Simulation summary

r²SCAN run on CuSi3 (space group R-3m) finished: heat of formation = 0.2 eV/atom
r²SCAN run on VGa (space group P4/mmm) finished: heat of formation = -0.3 eV/atom
r²SCAN run on LiFe4N4 (space group P-43m) finished: heat of formation = -0.1 eV/atom
r2SCAN+rVV10 run on Ga2Mg2N5P (space group Pc) finished: heat of formation = -1.0 eV/atom
r2SCAN+U run on CuBe4O5 (space group P42/mmc) finished: heat of formation = -2.6 eV/atom
r2SCAN+U+rVV10 run on CoNiO5Sn (space group P-1) finished: heat of formation = -1.3 eV/atom
r²SCAN run on Cu4S6Ti3 (space group P21/m) finished: heat of formation = -0.9 eV/atom
r²SCAN run on CaMg3Nb5 (space group C2/m) finished: heat of formation = 0.0 eV/atom
r²SCAN run on Cr2In2O7 (space group Cc) finished: heat of formation = -2.0 eV/atom
r²SCAN run on Ga19Ru4O15 (space group P-1), no spin finished: heat of formation = -1.4 eV/atom
r2SCAN+U run on Cu3Ir4O12 (space group Im-3) finished: heat of formation = -0.9 eV/atom
r²SCAN run on C3IMg19N7S2 (space group P63/mmc) finished: heat of formation = -0.7 eV/atom
r2SCAN+U run on CrF6Sc (space group Fm-3m) finished: heat of formation = -3.7 eV/atom
r²SCAN run on F6MoNa3 (space group P21/c) finished: heat of formation = -2.9 eV/atom
r2SCAN+rVV10 run on O6Rh2SnZn (space group Cm) finished: heat of formation = -1.4 eV/atom
r²SCAN run on Mg2O5Sc2 (space group Pbam) finished: heat of formation = -3.4 eV/atom